Computed values

According to HSE, Al4Ga6AsN3P6 [C2, #5] has a calculated E_gap of 1.40 eV. At the r2SCAN-L level, a nickel substitutional on titanium (Ni(Ti)) in Ti2HfBa3O9 [P-3m1, #164] (on 1 of 4 sublattice sites) (remark: doubtful: it includes the strain energy of another functional's geometry) shows a ΔE_sub of 8.20 eV. At the MS-B86bl level, ordered AgAl0.75Ga0.25Se2 [P1, #1] (remark: doubtful: it includes the strain energy of another functional's geometry) shows a mixing energy relative to AgAlSe2 and AgGaSe2 in the Pna21 structure of 0.751 meV atom⁻¹. According to GGA-PBEsol, IrHfSb [P-42m, #111] has a formation enthalpy of -0.64 eV/atom. At the PBEsol+DMFT level, a manganese substitutional on germanium (Mn(Ge)) in D03 Fe3Ge (on 1 of 8 sublattice sites) shows a long-time d-shell moment in the paramagnet (maximum over sites) of 3.087 Bohr magnetons and a max. instantaneous d moment of 3.361 Bohr magnetons. At the MS-B86bl level, the (100) surface of CaRuCoSi2 [I-4m2] (10.0 Å film) (remark: doubtful: it includes the strain energy of another functional's geometry) shows a surface energy γ of 1.94 J/m^2. At the GGA-PBEsol level, Ir6Hf2B [Fm-3m, #225] shows a near-Fermi-level density of states (DOS, window half-width ≈ 0.4 eV) of 0.364 states/eV per atom. According to PBEsol+U, HoB12 [Fm-3m, #225] has an average volume per atom of 7.9 Å³/atom. At the GGA-PBEsol level, ordered Ta0.75Nb0.25C [Fmm2, #42] shows an average volume per atom of 11.3 Å³/atom. According to vdW-DF3-opt2, a neutral arsenic vacancy (V(As)) (site 3 of 3) in Ga9NAs8 [P31m, #157] (36-atom cell, μ_i = μ_i(pure element)) (remark: doubtful: it includes the strain energy of another functional's geometry) has an E_f of 2.42 eV. At the HSE level, a cesium substitutional on barium (Cs(Ba)) in RuBa3NaO6 [R-3c, #167] (on 1 of 12 sublattice sites) (remark: not the ground state) shows a calculated largest E_g near the Fermi energy of 1.813 eV, a net magnetic moment of the simulation cell (spin only) of 11 Bohr magnetons and a largest atomic spin magnetic moment of 1.817 Bohr magnetons. At the r²SCAN level, Cu4Ag3InCo2 [Amm2, #38] shows a near-Fermi-level density of states (DOS, window half-width ≈ 0.4 eV) of 0.417 states/eV per atom, a spin polarization around the Fermi energy of -29.85 % and a largest atomic spin magnetic moment of 1.832 Bohr magnetons.